DFT results

Formula & Symmetry & Theory & Result \\
\hline
MgCd2Hg2S5 & Imm2 & MACE-MPA-0 (machine-learned potential) & arithmetic mean of the Voigt and Reuss shear moduli 15.33 GPa; Young's modulus E in the Hill approximation 41.72 GPa; polycrystalline Poisson's ratio ν (Hill average) 0.361; longitudinal sound velocity v$_l$ (polycrystalline) 3.691 km/s; polycrystalline transverse sound velocity 1.721 km/s; Debye temperature Θ$_D$ from the average sound velocity 194.7 K \\
YZn2Ga2 & I4/mmm & PBEsol & arithmetic mean of the Voigt and Reuss shear moduli 43.47 GPa; Young's modulus E in the Hill approximation 111.9 GPa; elastic modulus C$_{11}$ 131.9 GPa; elastic modulus C$_{12}$ 55.10 GPa; elastic modulus C$_{13}$ 69.56 GPa; elastic modulus C$_{33}$ 138.2 GPa \\
ZnMgGeSiAs$_4$ & #82 & MACE-MPA-0+D3(BJ) (machine-learned potential) & arithmetic mean of the Voigt and Reuss shear moduli 23.58 GPa; Young's modulus E in the Hill approximation 63.58 GPa; elastic modulus C$_{11}$ 95.36 GPa; elastic modulus C$_{12}$ 64.14 GPa; elastic modulus C$_{13}$ 60.71 GPa; elastic modulus C$_{33}$ 74.92 GPa \\
Bi$_6$Sn$_3$SbAs$_2$ & #12 & MACE-MPA-0 (machine-learned potential) & arithmetic mean of the Voigt and Reuss shear moduli 16.98 GPa; Young's modulus E in the Hill approximation 45.38 GPa; highest Γ-point phonon frequency of the simulation cell 114.3 cm^-1; polycrystalline Poisson's ratio ν (Hill average) 0.336; longitudinal sound velocity v$_l$ (polycrystalline) 2.833 km/s; polycrystalline transverse sound velocity 1.408 km/s \\